Simulation summary

With HSE06, we obtain for CaCs₂S₂ (Ibam) a computed energy band gap of 3.49 eV.

With HSE06, we obtain for Hf2CN (I41/amd) a computed energy band gap of 0.00 eV.